We ran PBEsol on Pt-site Co (site 3 of 3) in PuPt5 (Cm, monoclinic) (1-in-30 replacement) and found that its a-axis length is 9.010 Å, its unit-cell edge length b is 5.247 Å, its c lattice constant is 5.221 Å, its mean dopant–neighbour distance over the 6 closest atoms is 2.536 Å and its change in average atomic volume is -0.791 %.
We ran r2SCAN on Cu substituting for Cd (site 1 of 6) in Cd8S5SeTe2 (Pmm2) (1 in 16) and found that its a-axis length is 4.252 Å, its unit-cell edge length b is 8.472 Å, its c lattice constant is 12.18 Å, its mean dopant–neighbour distance over the 4 closest atoms is 2.466 Å and its change in average atomic volume is -2.223 %.
As measured, La3MnAlS7 (P63) has a = 10.224, c = 6.02 Å. When La3MnAlS7 (P63, hexagonal) is calculated with PBEsol (remark: not the ground state), the a-axis length is 10.12 Å and the c lattice constant is 5.961 Å.
We ran r2SCAN on CsKSiH6 (F-43m, cubic) and found that its a-axis length is 8.226 Å.
When Si-site Sn in CdZn3Si2O8 (Imm2, orthorhombic) (1-in-4 replacement) is calculated with r2SCAN, the a-axis length is 5.863 Å, the unit-cell edge length b is 5.973 Å, the c lattice constant is 8.672 Å, the mean dopant–neighbour distance over the 6 closest atoms is 2.062 Å and the change in average atomic volume is 4.738 %.
We ran r2SCAN on a substitutional Ge dopant in hcp Al (with 3.12% germanium) and found that its a-axis length is 2.815 Å, its c lattice constant is 4.682 Å, its mean dopant–neighbour distance over the 12 closest atoms is 2.842 Å and its change in average atomic volume is 0.488 %.
When MgAgCu (P4/nmm) is calculated with PBEsol (remark: doubtful: the k-mesh, or the interpolation on it, may be too coarse), the a-axis length is 3.050 Å and the c lattice constant is 10.01 Å.
When Pt substituting for V in Ba3V2O8 (R-3m) (1 in 4) is calculated with HSE06, the a-axis length is 5.854 Å, the c lattice constant is 21.31 Å, the mean dopant–neighbour distance over the 4 closest atoms is 1.892 Å and the change in average atomic volume is 0.535 %.
When La3Y6In9Bi2Te16 (P1, triclinic) (large pair separation) is calculated with r2SCAN, the a-axis length is 10.51 Å, the unit-cell edge length b is 10.51 Å, the c lattice constant is 13.01 Å and the shortest Bi–Bi distance is 6.488 Å.
When SrCaSn2Te4 (P2/m, monoclinic) is calculated with HSE06, the a-axis length is 7.917 Å, the unit-cell edge length b is 4.569 Å, the c lattice constant is 7.975 Å, the ρ is 5.339 g/cm³, the mean nearest-neighbor separation is 3.213 Å and the average nearest-neighbor distance around Sn (CN = 6) is 3.216 Å.
We ran HSE06 on KGeF2Cl (P21/m, monoclinic) and found that its a-axis length is 5.676 Å, its unit-cell edge length b is 6.036 Å, its c lattice constant is 7.285 Å, its ρ is 2.585 g/cm³, its mean nearest-neighbor separation is 2.123 Å and its conventional unit-cell parameter β is 107.6 degrees.
When La2Pt3MnSi4 (P-4m2, tetragonal) is calculated with r2SCAN, the a-axis length is 4.256 Å, the c lattice constant is 10.14 Å, the ρ is 9.314 g/cm³, the mean nearest-neighbor separation is 2.633 Å and the average nearest-neighbor distance around Pt (CN = 4) is 2.471 Å.